{"compound": "NaCrFeAs2", "space_group": "I-4m2, #119", "method": "r²SCAN", "maximum atomic magnetic moment μ_max [Bohr magnetons]": 3.07, "μ_0M [T]": 0.00, "magnitude of the spin polarisation P at the Fermi energy [%]": 0.0, "ferromagnetic stabilization energy relative to the lowest competing magnetic order [meV per magnetic atom]": -133}
{"compound": "CdNiO2", "space_group": "R-3m", "method": "r2SCAN+U, averaged at 300 K", "avg. m_h* [mₑ]": 1.94}
{"compound": "WSiO4", "space_group": "C2/m, #12", "method": "GGA-PBEsol", "net magnetic moment μ [μ_B/atom]": 0.0}
{"compound": "NaCa3N", "space_group": "P6_3/mmc, #194", "method": "a learned potential, quasi-harmonic to first order, on a structure that the potential relaxed and DFT didn't", "mean linear thermal expansivity at 300 K calculated with a machine-learned force field (MLFF) [ppm/K]": 17.3, "average linear CTE (300–1000 K, MLIP) [ppm/K]": 18.1, "average Grüneisen parameter at 300 K from a machine-learning potential": 0.82, "(∂P/∂T)_V at 300 K from a machine-learned interatomic potential [MPa/K]": 1.05, "a-axis CTE at 300 K (MLIP) [ppm/K]": 17.7, "coefficient of thermal expansion in the b direction at 300 K calculated with a machine learning interatomic potential [ppm/K]": 17.7}
{"compound": "Li2IrTlH6", "space_group": "R-3", "method": "r2SCAN+rVV10", "volumetric mass density [g/cm3]": 6.00, "cohesive energy of the solid [eV atom⁻¹]": 3.03}
{"compound": "LaMo2Si2B", "space_group": "P4/mmm, #123", "method": "r²SCAN", "net magnetic moment μ [μ_B/atom]": 0.0}
{"compound": "CrAsTe", "space_group": "Pmn2_1, #31", "method": "r2SCAN+rVV10", "calculated E_gap [eV]": 0.0}
{"compound": "Mo2CH", "space_group": "I4_1/amd, #141", "method": "linear response in PBEsol", "EPC constant λ": 0.81}